Within rVV10, PoTeSe4 (space group C2) is found to have a directionally averaged hole effective mass (harmonic mean) of 0.147 m0, a polycrystalline shear modulus in the Voigt-Reuss-Hill approximation of 16.68 GPa, a Young's modulus E in the Hill approximation of 42.13 GPa, a highest Gamma-point phonon wavenumber of the calculated cell of 166.2 cm^-1, a TeSe₂–PoSe₂ mixing energy (C2 endmembers as reference) of 5.522 meV per atom and an isotropic Poisson ratio (VRH) of 0.263.
LaInSe₂ (space group P2₁, monoclinic) was studied in r²SCAN, where its directionally averaged hole effective mass (harmonic mean) equals 0.358 m0.